Computed values

NiC₂N₄H₂ in Pnnm, T/K = 300 by r²SCAN → median velocity of phonons carrying heat along the worst-conducting direction 2.9 km s⁻¹, κ-weighted median phonon lifetime for transport along the least conductive direction 8.8 ps
LaFe8Si5 in I4/mcm by r2SCAN + spin-orbit coupling → orbital contribution to the La magnetic moment with spins oriented along the c axis -0.016 Bohr magnetons, orbital magnetic moment of lanthanum with spins along the a axis -0.016 Bohr magnetons
GeSeF in C2/m by r2SCAN+rVV10 shifted to the HSE06 gap → E_onset (direct absorption, α = 10/μm) 4.11 eV
CoSb₃(110) [Im3̄]/GaN(110) [F4̄3m] stack by r2SCAN+rVV10 → interface separation energy 1.19 J/m2, interfacial dipole -0.09 eV
AuPt₄Mn₃ in Pmmm by r²SCAN → principal component of the electric field gradient at the gold site 8.12 ×10²¹ V/m², asymmetry parameter η of the Au EFG tensor 0.55, unsigned quadrupole coupling constant (QCC) of Au 107 MHz, max. NQR freq. (Au) 56.3 MHz
GaBeCuSe₃ in Cm by GW (G₀W₀@r2SCAN) → computed E_g^dir 1.98 eV, computed fundamental gap including spin–orbit effects 1.96 eV, computed smallest same-k valence-to-conduction gap with SOC 1.96 eV
La₂O₂Te in I4/mmm, structure from r2SCAN relaxation by HLE17 → computed E_g^dir 1.74 eV
PdP₂ in C2/c, holes in the valence band by HSE06 + spin-orbit coupling → absolute Seebeck coefficient S(T = 900 K) at doping level N = 1e+18 cm⁻³ 453 μV K⁻¹, absolute Seebeck coefficient S(T = 900 K) at doping level N = 1e+19 cm⁻³ 532 μV K⁻¹, absolute Seebeck coefficient S(T = 900 K) at doping level N = 1e+20 cm⁻³ 338 μV K⁻¹, absolute Seebeck coefficient S(T = 900 K) at doping level N = 1e+21 cm⁻³ 147 μV K⁻¹
B-Nb2O5 in C2/c, Mo on Nb's site, in the growth that favours it most by r2SCAN with HSE06 band edges (remark: further charges may be stable) → formation energy at the VBM for charge state +1 -2.52 eV, formation energy at the VBM for charge state 0 0.60 eV, formation energy at the VBM for charge state -1 4.14 eV, formation energy at the VBM for charge state -2 7.64 eV
α-Zn₂BaAs₂ in Pnma, Zn(Ba) center by HSE06 → (0/2-) charge transition level above the VBM 0.35 eV, (0/2-) charge transition level below the CBM 0.43 eV
IrCo₃ in Imm2 by r²SCAN → principal component of the electric field gradient at the iridium site -4.88 ×10²¹ V/m², asymmetry parameter η of the Ir EFG tensor 0.43, unsigned quadrupole coupling constant (QCC) of Ir 96.2 MHz, max. NQR freq. (Ir) 49.6 MHz
Al₄V₂Nb in I4/mmm by r²SCAN → energy above the convex hull 34 meV/atom
Sc2Ir3Al in P63/mmc, 193Ir Mössbauer spectrum by r²SCAN → quadrupolar splitting for Ir -5.53 mm/s, principal component of the electric field gradient at the iridium site -31.9 ×10²¹ V/m², asymmetry parameter η of the Ir EFG tensor 0.89
IrSn₂–InGaAs₂(001) interface by r²SCAN → interfacial energy 0.89 J/m2
OsKF₆ in R3̄ by r²SCAN → unsigned quadrupole coupling constant (QCC) of Os 68.4 MHz, max. NQR freq. (Os) 34.2 MHz
Mg₃MnO₈B₂ in C2/m by r2SCAN + spin-orbit coupling → Mn orbital moment for magnetization along [−0.47 0 1] -0.014 Bohr magnetons, Mn orbital moment for magnetization along [0.21 0 1] -0.012 Bohr magnetons
Ga₂SbP in I4̄2d, Sb(Ga) center by DD-RSH-CAM (remark: further charges may be stable) → (2+/+) charge transition level above the VBM 0.58 eV, (2+/+) charge transition level below the CBM 1.05 eV, (+/0) charge transition level above the VBM 0.82 eV, (+/0) charge transition level below the CBM 0.82 eV, (0/2-) charge transition level above the VBM 1.61 eV, (0/2-) charge transition level below the CBM 0.03 eV
Sr3PtBi3 in C2/m by r2SCAN+rVV10 → principal component of the electric field gradient at the platinum site 13.8 ×10²¹ V/m², asymmetry parameter η of the Pt EFG tensor 0.19
Zn₂PtY in Cmcm by r²SCAN → principal component of the electric field gradient at the platinum site 20.1 ×10²¹ V/m², asymmetry parameter η of the Pt EFG tensor 0.43
beta-Mo₂NdRbO₈, Nb(Mo) center, Δμ at the growth limit of lowest defect ΔH_f by r2SCAN with HSE06 band edges → midgap formation energy 1.28 eV
PtTa in P4/mmm by r²SCAN → principal component of the electric field gradient at the tantalum site 5.30 ×10²¹ V/m², unsigned quadrupole coupling constant (QCC) of Ta 406 MHz, max. NQR freq. (Ta) 87.1 MHz, principal component of the electric field gradient at the platinum site -19.5 ×10²¹ V/m², asymmetry parameter η of the Pt EFG tensor 0.00
CaH₂(001) [Pnma]/AlInAs₂(001) [P4̄m2] [zincblende (100)] stack by r2SCAN+rVV10 → interface separation energy 1.36 J/m2, minimum atom–atom distance between film and substrate 1.71 Å, interfacial dipole -2.04 eV
Ca2Mg2CuP3 in P63/mmc, holes by r2SCAN + spin-orbit coupling (remark: The undoped crystal's own electrons and holes change the coefficient by 10 μV/K or more up to 10¹⁹ per cm³ at 900 K, and the second set's often at heavier doping and lower temperature too. Those values hang on the gap, and on giving electrons and holes the same relaxation time. r2SCAN usually makes a gap too narrow. HSE06 gives these bands a gap of 1.15 eV) → peak τ-scaled power factor σS²/τ at 300 K 9.2 ×10¹⁰ W/(m K² s), peak τ-scaled power factor σS²/τ at 600 K 20 ×10¹⁰ W/(m K² s), peak τ-scaled power factor σS²/τ at 900 K 29 ×10¹⁰ W/(m K² s)
AuCa₂As₂ in C2/m, gold-197 Mössbauer spectra by r²SCAN → quadrupolar splitting for Au 4.80 mm/s, principal component of the electric field gradient at the gold site 45.1 ×10²¹ V/m², asymmetry parameter η of the Au EFG tensor 0.16
CsRbAu4P2 in I-4m2, 197Au Mössbauer spectrum by r2SCAN+rVV10 → quadrupolar splitting for Au -6.53 mm/s, principal component of the electric field gradient at the gold site -59.3 ×10²¹ V/m², asymmetry parameter η of the Au EFG tensor 0.48
SiO₂(111) (α-cristobalite type) with a Ni(001) overlayer by r2SCAN+rVV10 (remark: this method failed a lab check: a work of adhesion's change between two substrates) → work of interfacial separation per unit area 0.47 J/m2, W_ad (capped at 2γ_metal) 0.47 J/m2, contact angle θ 147 degrees; vs observed: Ni on SiO2: work of adhesion = 1.02 J/m² (liquid metal, sessile drop)
Sc3OsO in Cmcm, 189Os Mössbauer spectrum by r²SCAN → Os quadrupole interaction eQV_zz 10.35 mm/s, principal component of the electric field gradient at the osmium site 14.5 ×10²¹ V/m², asymmetry parameter η of the Os EFG tensor 0.31
Mg2Rh3Ir3B4 in Pm by r²SCAN → C33 356 GPa
VAgBaS₄ in P2₁/m by r2SCAN + spin-orbit coupling (remark: The undoped crystal's own electrons and holes change the coefficient by 10 μV/K or more up to 10¹⁸ per cm³ at 900 K, and the second set's often at heavier doping and lower temperature too. Those values hang on the gap, and on giving electrons and holes the same relaxation time. r2SCAN usually makes a gap too narrow. HSE06 gives these bands a gap of 1.83 eV) → intrinsic Seebeck coefficient at 600 K 199 μV K⁻¹, intrinsic Seebeck coefficient at 900 K 162 μV K⁻¹
RbTeF₆ in R3̄m by r²SCAN → electron DOS effective mass 3.8 mₑ, effective density of states in the conduction band at 300 K 1.9e+20 per cm³, energy offset of the next same-spin conduction band 0.10 eV, effective hole mass 28 mₑ, m_dh* 13 mₑ, N_v at 300 K 1.2e+21 per cm³
CuNbO3 in P21/c, Ho replacing Cu, in the growth environment that most promotes this defect by r2SCAN with HSE06 band edges (remark: further charges may be stable) → midgap formation energy 1.20 eV
h-BN in P6₃/mmc, Ba(B) center, Δμ at the growth limit of lowest defect ΔH_f by r2SCAN+rVV10 with HSE06 band edges → midgap formation energy 6.06 eV